Simulation summary

Task: estimate the r2SCAN result for GaAl₂BN₄ (space group I-4, no. 82) (at 2 GPa) (remark: without LO-TO splitting).
Answer: top zone-centre optical mode 818 1/cm

Task: estimate the rVV10 result for TiTeH₂ (space group R-3m, no. 166).
Answer: bulk modulus K 51 GPa

Q: What does PBEsol give for BaAl₄GeSi₂ (space group P4/mmm, no. 123)?
A: The N(E) within ~0.2 eV of EF is 0.444 states/eV per atom.

Task: estimate the PBEsol result for Li₂GeI₄ (space group C2/m, no. 12) (on the lattice of Li2SnI4) (remark: without LO-TO splitting).
Answer: top zone-centre optical mode 290 1/cm

Q: What does vdW-DF3-opt2 give for Cs₂SrSnCl₆ (space group Fm-3m, no. 225)?
A: The calculated smallest direct gap is 3.530 eV.

Task: estimate the PBEsol result for ZnHgS₂ (space group Pmn2₁, no. 31).
Answer: formation enthalpy -0.44 eV per atom

Q: What does rVV10 give for W₂SSe₃ (space group P-3m1, no. 164)?
A: The atomic volume is 20.8 Å³ per atom.

Q: What does LDA give for 2H-WTe2 (space group P63/mmc) (+2.4% biaxial strain in the (0001) plane, other dimensions held) (remark: without LO-TO splitting)?
A: The top zone-centre optical mode is 240 1/cm.

Task: estimate the HSE06 result for NbTaAl₂ (space group Cmmm, no. 65).
Answer: calculated band gap 0.00 eV

Task: estimate the HSEsol result for W₄MoC₅ (space group Amm2, no. 38).
Answer: atomic volume 10.1 Å³ per atom

Q: What does HISS give for BaGa₂Sb (space group P4mm, no. 99)?
A: The lowest optical-branch frequency at the BZ center (negative for an imaginary mode) is 68.25 1/cm.

Task: estimate the r2SCAN result for AlB₂P₃ (space group P3m1, no. 156) (on the lattice of AlB2As3) (remark: without LO-TO splitting).
Answer: top zone-centre optical mode 676 1/cm

Q: What does SevenNet-l3i5 (machine-learned potential) give for Rb₃O₄F (space group I4/mmm, no. 139)?
A: The lowest optical-branch frequency at the BZ center (negative for an imaginary mode) is 40.66 1/cm.

Task: estimate the PBEsol result for WGe₅C₆ (space group C222, no. 21).
Answer: Debye temperature (elastic) 558.4 K

Q: What does LDA give for SrCaPd₂O₆ (space group Amm2, no. 38)?
A: The calculated band gap is 0.58 eV.

Task: estimate the PBEsol result for ScTi₅ (space group P-62m, no. 189).
Answer: atomic volume 17.6 Å³ per atom

Q: What does PBEsol give for Sc₂InAlN₄ (space group Cmmm, no. 65) (-1% biaxial strain in the (100) plane)?
A: The strain energy is 3.378 meV atom⁻¹ and the average in-plane stress (σxx + σyy)/2 (tensile > 0) is -4.816 GPa.

Q: What does r²SCAN+SOC give for HgZn₂Se₃ (space group Cc, no. 9)?
A: The calculated band gap is 0.72 eV.

Q: What does MACE-MPA-0+D3(BJ) (machine-learned potential) give for ScSeF (space group C2/m, no. 12) (+0.75% biaxial strain in the (001) plane)?
A: The lowest optical-branch frequency at the BZ center (negative for an imaginary mode) is 84.47 1/cm.

Q: What does HSE06 give for B5PAs2Sb2 (space group Imm2)?
A: The lattice parameter a is 3.462 angstrom, the b-axis length is 3.463 angstrom, the cell parameter along the c axis is 24.65 angstrom, the mass density is 5.377 g/cm3 and the mean nearest-neighbour distance is 2.095 angstrom.

Task: estimate the PBEsol result for Be₅ZnO₆ (space group P31m, no. 157).
Answer: formation enthalpy -2.56 eV per atom

Q: What does r2SCAN give for LiCu₃ (space group Pmm2, no. 25) (on the lattice of PdCu3)?
A: The resistivity ρ at 300 K is 5.6 micro-ohm cm.

Task: estimate the r²SCAN+D3(BJ)-ATM result for InGaB₂N₄ (space group Amm2, no. 38) (+3.6% uniaxial strain along [010], other dimensions held) (remark: without LO-TO splitting).
Answer: top zone-centre optical mode 925 1/cm

When unstrained Si (Fd-3m) is measured, the highest zone-centre phonon is 520 cm⁻¹ (Raman scattering).
Q: What does EDIP (force field) give for open-framework silicon (Si24) (+0.5% biaxial strain in the (010) plane) (remark: without LO-TO splitting)?
A: The top zone-centre optical mode is 589 1/cm.

Q: What does PET-MAD-S 1.6 (machine-learned potential) give for SrSn₂ (space group P-3m1, no. 164)?
A: The formation enthalpy is -0.61 eV per atom.

Q: What does LAK give for LaAuZnGa₂ (space group I-4m2, no. 119) (on the lattice of LaCuZnGa2)?
A: The N(E) within ~0.2 eV of EF is 0.317 states/eV per atom.

Q: What does PBEsol give for Ti₂NbZn (space group Cmmm, no. 65)?
A: The N(E) within ~0.4 eV of EF is 1.191 states/eV per atom and the highest phonon frequency at q = 0 for the cell used in the calculation is 249.0 1/cm.

Task: estimate the LDA result for SrPbSO₆ (space group P312, no. 149).
Answer: C33 117.6 GPa, C44 43.78 GPa, Poisson's ratio from the Hill-averaged bulk and shear moduli 0.318, polycrystalline P-wave velocity 5.300 km/s, transverse acoustic velocity vT in polycrystalline form 2.736 km/s and Debye temperature (elastic) 388.8 K

Q: What does MACE-MPA-0+D3(BJ) (machine-learned potential) give for Mo₂SSe₂Te (space group R3m, no. 160) (+2.4% biaxial strain in the (0001) plane, other dimensions held) (remark: without LO-TO splitting)?
A: The top zone-centre optical mode is 381 1/cm.

Q: What does LDA give for SnPb₃STe₂Se (space group Pm, no. 6) (remark: doubtful: it includes the strain energy of another functional's geometry)?
A: The mixing energy relative to SnPb₃STe₃ and SnPb₃SSe₃ in the Pmm2 structure is 4.829 meV atom⁻¹.

Q: What does r2SCAN give for NbRuNiAl (space group P4mm)?
A: The N(E) within ~0.2 eV of EF is 0.829 states/eV per atom and the ⟨vF⟩ is 3.404 10⁵ m/s.

Task: estimate the rev-vdW-DF2 result for ScPd₄InGa₂ (space group P4/mmm, no. 123) (remark: doubtful: it includes the strain energy of another functional's geometry).
Answer: formation enthalpy -0.64 eV per atom